- V₃Ru₂Fe₂, (0001) thin film, film thickness ~12 Å, plane indexed on the ordered lattice: r2SCAN (remark: doubtful) net magnetization 0.4 μ_B/atom
- CrPd2O6 (C2/m), sheet, 1 layer: N12 net magnetization 0.2 μ_B/atom
- (11-20) CoPdNi₃ surface (R3m), 7.6 Å thick film: LDA net magnetization 0.8 μ_B/atom
- NdSbTe (P4/nmm): PBEsol net magnetization 1.0 μ_B/atom